Calculated properties

In4PAs3 [No. 7] by r²SCAN -> conduction-band effective mass 0.04 mₑ
magnesium zinc oxide (Mg3Zn5O8) [No. 6], -1% uniaxial strain along [001] by r²SCAN -> conduction-band effective mass 0.28 mₑ
gallium aluminum nitride (Ga3AlN4) [No. 166], +1.5% biaxial strain in the (0001) plane by rVV10 -> conduction-band effective mass 0.24 mₑ
lithium aluminum titanium oxide (LiAlTi2O6) [No. 25] by r²SCAN (remark: doubtful) -> conduction-band effective mass 2.10 mₑ
pyrochlore La2Hf2O7 by GGA-PBEsol (remark: doubtful) -> conduction-band effective mass 1.91 mₑ
GaAl3P3As [No. 8] by GLLB-SC (remark: doubtful) -> conduction-band effective mass 0.35 mₑ
lanthanum yttrium oxide (LaYO3) [No. 156], +2.4% biaxial strain in the (0001) plane, other dimensions held by PW91 -> conduction-band effective mass 1.02 mₑ
GeSiS2Se2 [No. 5], +0.5% uniaxial strain along [001] by mBJ -> conduction-band effective mass 0.57 mₑ
calcite-type InBO3 by GGA-PBEsol -> conduction-band effective mass 0.44 mₑ
GaAl2PAs2 [No. 8] by AM05 (remark: doubtful) -> conduction-band effective mass 0.33 mₑ
cubic SrF2 [No. 225], +1.5% biaxial strain in the (001) plane, other dimensions held by GGA-PBE -> conduction-band effective mass 0.52 mₑ
Ga2AlAs3 [Imm2], +1.6% uniaxial strain along [010], other dimensions held by GGA-PBEsol -> conduction-band effective mass 0.03 mₑ
Lu2Ge2O5 [No. 164], at 4.5 GPa by GGA-PBE -> conduction-band effective mass 0.36 mₑ
CdZnSSe [No. 25], +1.2% uniaxial strain along [010] by GGA-PBEsol -> conduction-band effective mass 0.10 mₑ
TiSiC2 [No. 156], +2% biaxial strain in the (0001) plane by GGA-PBEsol (remark: doubtful) -> conduction-band effective mass 0.81 mₑ
hafnium zirconium oxide (Hf3ZrO8) [No. 38], +3.38% shear strain between [010] and [100] by GGA-PBE -> conduction-band effective mass 0.92 mₑ
beta-Si3N4, +2% biaxial strain in the (0001) plane, other dimensions held by GGA-PBEsol (remark: doubtful) -> conduction-band effective mass 0.81 mₑ [experiment: Si3N4 (amorphous): electron mass 0.5 m_e (film, approximate value)]
β-cristobalite SiO2 [No. 227] by PBE+D3(BJ) -> conduction-band effective mass 0.59 mₑ [experiment: SiO2 (amorphous): electron mass 0.5 m_e (film, tunnelling effective mass, thermally grown thin oxide, Fowler-Nordheim tunnelling)]
magnesium manganese fluoride (MgMnF4) [No. 65] by LDA (VWN) -> conduction-band effective mass 0.51 mₑ
sodium zinc selenide (Na2ZnSe2) [No. 72] by LDA -> conduction-band effective mass 0.17 mₑ
lanthanum lutetium yttrium oxide (LaLuY2O6) [No. 6], -2% uniaxial strain along [010] by r²SCAN (remark: doubtful) -> conduction-band effective mass 1.03 mₑ
RbAgBrI [No. 160] by GGA-PBE -> conduction-band effective mass 0.28 mₑ
aluminum gallium arsenide (Al2GaAs3) [No. 119], +1% biaxial strain in the (110) plane by LDA (remark: doubtful) -> conduction-band effective mass 0.09 mₑ
HgBe3S2Se2 [No. 25] by GGA-PBEsol -> conduction-band effective mass 0.25 mₑ
tungsten molybdenum selenide (WMoSe4), atomically thin sheet, +3% biaxial strain in its plane by GLLB-SC -> conduction-band effective mass 0.35 mₑ
intermetallic RuIn3 [No. 136], +1.5% uniaxial strain along [110] by GGA-PBE (remark: doubtful: the gap is so narrow that the bands may be inverted) -> conduction-band effective mass 0.97 mₑ
silver bismuth chloride (AgBiCl4), atomically thin sheet, +1% uniaxial strain along a shortest lattice vector by GGA-PBE (remark: doubtful) -> conduction-band effective mass 0.65 mₑ
chromium gallium oxide (CrGaO3) [No. 155], +0.75% biaxial strain in the (0001) plane by GGA-PBEsol (remark: doubtful) -> conduction-band effective mass 2.76 mₑ
SiC [No. 186], -0.5% biaxial strain in the (0001) plane by GFN1-xTB (tight binding) -> conduction-band effective mass 0.56 mₑ [experiment: unstrained SiC (alpha, wurtzite, P63mc): electron mass 0.6 m_e (300 K)]
Ni3TeO6 [No. 146], -2% biaxial strain in the (0001) plane by GGA-PBEsol (remark: doubtful: the gap is so narrow that the bands may be inverted) -> conduction-band effective mass 0.45 mₑ
CsNiCl3-type CsCdBr3 by LDA -> conduction-band effective mass 0.28 mₑ
magnesium lanthanum oxide (MgLa2O4) [No. 139], +1.6% biaxial strain in the (001) plane by LAK -> conduction-band effective mass 0.58 mₑ